Calculated properties

| Crystal | Symmetry | Method | Result |
|---|---|---|---|
| AuBa2Sn | P2_1/m, No. 11 | DFT (r2SCAN) | states at Fermi level with spin-orbit coupling 0.60 per eV per atom |
| CsF6K2Pu | R3, No. 146 | DFT (r2SCAN) | volume 22.2 Å³ per atom |
| CsF6MgPu | Imma, No. 74 | DFT (r2SCAN) | electron mass (along b) 25 m_e |
| As2CsNaPd | Cmcm, No. 63 | r2SCAN+rVV10 | electrons per atom (filled shells, Cs 5p) 6.0; band centre from the valence band top (filled shells, Cs 5p) -9.37 eV; electrons per atom (filled shells, Pd 4d) 9.3; band centre from the valence band top (filled shells, Pd 4d) -2.74 eV; electrons per atom (filled shells, As 4s) 1.7; band centre from the valence band top (filled shells, As 4s) -10.69 eV |
| Cl6Cu2In | C2/c, No. 15 | r2SCAN+U+rVV10 | nearest neighbours (Cu–Cl) 2.18 Å; nearest neighbours (In–Cl) 2.49 Å |
| CHfSc | Pmmn, No. 59 | DFT (r2SCAN) | absorption of a small sphere in water (400 to 700 nm) 22 μm²/μm³; absorption of a small sphere in water (700 to 1350 nm) 7.0 μm²/μm³ |
| C13H22SSi2 | P-1 | r2SCAN+rVV10 | shear modulus 4.5 GPa; Young's modulus 11.3 GPa; Poisson ratio 0.26; density 1.14 g/cm³; hydrostatic bulk modulus 7.4 GPa; universal anisotropy index 2.5 |
| Cu7Pt4 | P-1, No. 2 | DFT (r2SCAN) | nearest neighbours (Pt–Cu) 2.57 Å; nearest neighbours (Cu–Cu) 2.60 Å |